Calculated properties

36H-carborundum by HSE06 → theoretical minimum direct band gap 3.941 eV [lab value: SiC (cubic, F-43m): smallest direct gap 6.0 eV (300 K)]
LaCu5 in F-43m by r2SCAN+SOC → heat of formation -0.09 eV per atom [lab value: LaCu5 (P6/mmm): formation enthalpy -75.7 kJ/mol (298 K)]